Q: What does ωB97M(2)//PBE0-D3(BJ) give for the gas-phase reaction Li(triaz) → Li + triaz (triaz: 1,3-diisopropyltriazenido) (remark: not checked against measurements)?
A: The bond dissociation enthalpy at 298 K is 366.0 kJ mol⁻¹.

Task: estimate the transition-state theory on optB88-vdW//r2SCAN+rVV10 result for (benzene)(1,3-cyclohexadiene)ruthenium adsorbed on a full inhibitor layer of butanethiol (bound by BuSH → C4H9S* + ½ H2; 5.7 per nm²), less one molecule per cell, on Ru (0001), bare (at a gas pressure of 10 Pa, in a 1.57 nm² simulation cell) (remark: not checked against measurements; with estimated vibrations).
Answer: common logarithm of the fraction of sites occupied by the intact molecule at equilibrium at 250 °C, disregarding reactions -6.7

Q: What does r2SCAN+rVV10 + harmonic transition-state theory on rescaled r2SCAN geometries and vibrations give for interstitial F diffusion in cubic tantalum metal (Ta) (Im-3m) (remark: not checked against measurements)?
A: The common logarithm of the diffusion constant in m² s⁻¹ at 100 °C is -14.2, the common logarithm of the diffusion constant in m² s⁻¹ at 400 °C is -11.1, the common logarithm of the diffusion constant in m² s⁻¹ at 800 °C is -9.7, the activation energy for diffusion from the Arrhenius slope at 400 °C is 0.51 eV and the common logarithm of the diffusion frequency factor D₀ in m²/s at 400 °C is -7.3.

Q: What does HSE give for the Σ13 (320)[001] symmetric tilt grain boundary in rutile TiO2 (remark: not checked against measurements; may depend on the cell's size)?
A: The work of separation (W_sep) is 0.36 J/m2.

Task: estimate the optB88-vdW//rev-vdW-DF2 result for an adlayer of atomic Cl on Al/Rh-terminated RhAl(110) (1.01 nm² cell) (remark: not checked against measurements; at best metastable in rev-vdW-DF2).
Answer: average formation energy per adsorbate at a coverage of 10.9 nm⁻², relative to gas-phase Cl2 -1.52 eV

Task: estimate the HSE06 on r2SCAN geometries result for an In atom (bonded to 6 O; 3.62 Å from the defect) at interstitial H (charge +1; as a hydroxyl; nearest metals Zn at 2.6 Å, Zn at 2.6 Å, In at 2.8 Å, In at 2.9 Å and Ga at 3.2 Å) in reduced-density amorphous InGaZnO4 (ρ = 5.24 g cm⁻³) (remark: such values missed their lab check, which had only other elements; a learned potential made the glass).
Answer: ¹¹⁵In nuclear quadrupole coupling constant (C_Q) 135 MHz

Q: What does transition-state theory on rev-vdW-DF2//r2SCAN+rVV10 give for HfCl4 adsorbed on a full inhibitor layer of (3-aminopropyl)triethoxysilane (bound by APTES + H* → SiC7H18NO2* + C2H6O; 1.4 per nm²) on amorphous SiO2 surface with an OH density of 4.1 nm⁻² (1.45 nm² supercell) (remark: not checked against measurements; one patch of a glass that a learned potential made; the slab has a lower form; with estimated vibrations)?
A: The activation energy of non-dissociative desorption at 250 °C (Arrhenius) is 0.64 eV, the lg(k_des/s⁻¹), molecular desorption, T = 150 °C is 10.3, the lg(k_des/s⁻¹), molecular desorption, T = 250 °C is 11.8 and the lg(k_des/s⁻¹), molecular desorption, T = 350 °C is 12.8.

Q: What does HSE give for a substitutional nitrogen impurity (N_O) in an amorphous oxide of Ga and Zn in the atomic ratio 1:5 (on a threefold-coordinated O site with Ga (1.82, 1.84 Å) and Zn (1.98 Å) neighbors in the pristine host) (remark: a learned potential made the glass; not checked against measurements, and a related check on crystals missed; a single hole may be bound too weakly; one site in one model)?
A: The U_eff is 1.10 eV.

Q: What does ωB97M-V//ωB97X-D3(BJ) give for dissociative ionization of gaseous TeO2Br2 into TeOBr2 + O⁺ + 2 e⁻ by electron impact (remark: not checked against measurements)?
A: The thermochemical threshold Eth(0 K) is 15.75 eV.

Task: estimate the r²SCAN result for hafnium-doped R3m InGaZnO4 with a dopant concentration of 1.4×10²¹ cm⁻³ (11.1% of the gallium sites) (Ga and Zn ordered into separate layers, periodic impurities in the neutral charge state, lattice vectors from r2SCAN before doping, SOC off) (remark: not checked against measurements).
Answer: ΔEV on doping (host-core aligned) -0.058 eV, Bloch character retained by the valence band edge 96 %, percentage contribution of hafnium to the valence band maximum (VBM) 0.3 %, conduction-band shift ΔEc relative to the undoped crystal, aligned at the host cores 0.036 eV, Bloch character retained by the conduction band edge 98 % and CBM weight on Hf 1.2 %

Q: What does PBEsol + Landauer transport give for the (114)[1-10] symmetric tilt GB in C11b-structure MoSi2 (remark: the same calculation in r2SCAN missed its lab check on pure metals' clean boundaries; sensitive to the cell, as the crystal has few channels)?
A: The RA product is 6.14 fΩ m², the ⟨R⟩, average electron reflection probability is 48.5 % and the conductance per area from the Landauer formula is 0.07910 ×10¹⁵ S/m².

Task: estimate the r2SCAN+rVV10 result for the reaction Si-H* + HfCpCl3 → Si-HfCl3* + CpH (HfCpCl3 = trichloro(cyclopentadienyl)hafnium) on silicon (100) surface, 2×1 dimer reconstruction, with one hydrogen atom on each dimer atom (1.18 nm² supercell) (remark: this method missed its lab check on barriers; the saddle may be that of another motion).
Answer: transition-state energy relative to the adsorbed state 2.01 eV and apparent activation energy relative to the separated reactants 1.54 eV

Q: What does r2SCAN-D4//ωB97X-D3(BJ) give for the reaction Bi(NH2)2(g) + e⁻ → Bi(NH2)⁺(g) + NH2⁻(g) + e⁻ (remark: not checked against measurements)?
A: The thermochemical threshold Eth(0 K) is 8.72 eV.

Q: What does RPBE give for CsCl-type MgAu (remark: not checked against measurements)?
A: The specific Sharvin conductance, (001) plane is 0.797 ×10¹⁵ S/m², the specific Sharvin conductance, (110) plane is 0.821 ×10¹⁵ S/m², the specific Sharvin conductance, (111) plane is 0.864 ×10¹⁵ S/m² and the mean ballistic G/A, averaged over all planes is 0.824 ×10¹⁵ S/m².

Task: estimate the transition-state theory on r2SCAN+rVV10 result for HfCl4 adsorbed on a full inhibitor layer of (dimethylamino)trimethylsilane (bound by SiMe3(NMe2) + H* → SiC3H9* + C2H7N; 2.7 per nm²), less one molecule per cell, on amorphous MoO3 with an OH density of 4.1 nm⁻², as a model of native Mo oxide (at a gas pressure of 10 Pa, in a 1.46 nm² simulation cell) (remark: not checked against measurements; one patch of a glass that a learned potential made; with estimated vibrations).
Answer: common logarithm of the fraction of sites occupied by the intact molecule at equilibrium at 250 °C, disregarding reactions -2.0

Q: What does r2SCAN on HSE06 geometries give for Au replacing Hf in m-hafnium dioxide (charge -2, spin 1/2, about C1 symmetry, nucleus: Au with 4 O at 2.06 to 2.23 Å, part of the defect and with the most spin) (remark: transition-metal guests' couplings missed their lab check; the orbital term is left out, and may be large)?
A: The A_iso(¹⁹⁷Au) is -191 MHz and the gold-197 anisotropic hf parameter b (A∥ = a + 2b) is -24.2 MHz.

Task: estimate the r2SCAN+rVV10//rev-vdW-DF2 result for W((CH3)3CN)(N(CH3)2) adsorbed on Si-terminated tetragonal WSi2(112) (remark: the same calculation in rev-vdW-DF2 missed its lab check).
Answer: formation energy (reference phases: W(s), CH4(g), NH3(g), H2(g)) 3.37 eV

Q: What does r²SCAN give for alpha-zirconium diantimonide (structure optimized with r2SCAN, axes chosen so that b > a > c)?
A: The specific Sharvin conductance, (001) plane is 0.0884 ×10¹⁵ S/m², the specific Sharvin conductance, (100) plane is 0.0678 ×10¹⁵ S/m², the specific Sharvin conductance, (010) plane is 0.118 ×10¹⁵ S/m², the specific Sharvin conductance, (110) plane is 0.0845 ×10¹⁵ S/m², the specific Sharvin conductance, (101) plane is 0.0879 ×10¹⁵ S/m² and the specific Sharvin conductance, (011) plane is 0.0911 ×10¹⁵ S/m².

Task: estimate the r2SCAN+rVV10 result for the reaction C4H9S* + H2 → BuSH + H* at a full inhibitor layer of butanethiol (bound by BuSH → C4H9S* + ½ H2; 5.6 per nm²) on bare TiN(100) (1.78 nm² cell) (remark: this method missed its lab check on layers' densities and losses; a higher saddle may lie on the way; an unconfirmed saddle).
Answer: apparent activation energy relative to the separated reactants 0.60 eV and largest barrier from a minimum on the path itself 0.20 eV

Q: What does PBEsol on r2SCAN+rVV10 geometries give for a wurtzite AlN(0001) film sandwiched between N-terminated TiN(111) electrodes under short-circuit conditions (8 cation layers thick, rock-salt TiN strained to match the film, abrupt interfaces, single domain) (remark: not checked against measurements; an electrode reconstructed; sensitive to the k-mesh)?
A: The out-of-plane internal field E_int in the film (positive if parallel to the polarization) is 2.1 MV/cm.

Task: estimate the B3LYP-D4/C-PCM with no outer waters result for aqueous [BF2(OH)2]⁻ (tetrahedral, singlet).
Answer: boron–fluorine bond length 1.442 Å and d(B–OH) 1.452 Å

Q: What does RPBE on rescaled rev-vdW-DF2 geometries give for a single substitutional Cu impurity in the surface plane of Mo(110) (remark: the same calculation in rev-vdW-DF2 missed its lab check on pure metals)?
A: The formation energy of substitutional Cu on the Mo site (referenced to the elemental solids) is 0.12 eV and the E_seg (vs. equivalent site 4.4 Å deep, negative when this site is preferred) is -0.93 eV.

Q: What does PBEsol + Boltzmann transport with a constant mean free path give for orthorhombic Y11Ni4In9 (Cmmm) (structure optimized with r2SCAN, axes chosen so that b > a > c) (remark: not checked against measurements)?
A: The transverse Lorentz-force magnetoresistance Δρ/ρ (mean over three axes, B × MFP = 100 T nm) is 4.8 %, the transverse Lorentz-force magnetoresistance Δρ/ρ (mean over three axes, B × MFP = 1000 T nm) is 100 %, the orbital LMR at B × MFP = 100 T nm (mean of three axes) is 2.1 % and the orbital LMR at B × MFP = 1000 T nm (mean of three axes) is 25 %.

Task: estimate the ωB97X-D3(BJ) result for the transition state of the gas-phase reaction HfCpCl3 + Si(OCH3)(OSiH3)3 → Hf(OSi(OSiH3)3)Cl3 + cyclo[CH(CH3)CHCHCHCH] (singlet path; second reactant: a molecular model of a methoxy group; surface modeled: silica) (remark: another of the model's groups binds in the highest saddle, which may lie too low).
Answer: r_Hf–C (breaking bond) 2.45 Å, Mayer bond index of the breaking Hf···C bond 0.70, r_C–O (breaking bond) 1.97 Å, Mayer bond index of the breaking C···O bond 0.25, interatomic distance R(Hf-O) of the incipient bond 2.14 Å and Mayer's bond order for the nascent hafnium-oxygen bond 0.54